Calculated properties

Formula & Symmetry & Theory & Result \\
\hline
La8ScMg2 & #12 & DFT-r2SCAN & La-5d N(E_F) per eV per La atom 1.21; La-4f N(E_F) per eV per La atom 0.12; Sc-3d N(E_F) per eV per Sc atom 0.97 \\
HfZr2Fe & #12 & DFT-r2SCAN & ρλ along the worst axis 51.9 ×10⁻¹⁶ Ω m² \\